Simulation summary

| crystal | symmetry | method | B_0 [GPa] |
|---|---|---|---|
| Li4Al3Ge3Nb5O25 | P1 | r2SCAN | 173 |
| GdFeNi4 | Cmmm | r2SCAN | 153 |
| KBaPb2Hf2TiTaS12 | P-1 | r2SCAN | 40 |
| CaHfGe2S6 | No. 146 | r2SCAN | 25 |
| PbBiFeTiO6 | No. 146 | r2SCAN+U | 118 |
| Tl2Se (thallium selenide) | No. 166 | r2SCAN+rVV10 | 22 |
| K3NaTa4O12 (potassium sodium tantalum oxide) | No. 229 | r2SCAN | 210 |
| CdTe2 (cadmium telluride) | No. 205 | r2SCAN | 43 |
| Li6Cd5SnSb4 (lithium cadmium tin antimonide) | No. 82 | r2SCAN+rVV10 | 39 |
| intermetallic MgPt2Be2 | No. 127 | r2SCAN | 168 |
| CaPt2Si2 (calcium platinum silicide) | No. 139 | r2SCAN | 124 |
| ErBO3 | C2/c | r2SCAN | 188 |
| LiFe2CrV2O8 | C2221 | r2SCAN+U | 180 |
| Sr2C12HF | No. 156 | r2SCAN | 117 |
| Sc2Ti2WIn | P4/mmm | PBEsol | 100 |
| CaPd2PtO6 (calcium palladium platinum oxide) | No. 65 | r2SCAN | 187 |